ZrTa₂Ga₉ (C2/m) was studied in SevenNet-0 (machine-learned potential) (remark: without LO-TO splitting), where its maximum zone-center phonon frequency (no LO-TO splitting) equals 238 1/cm.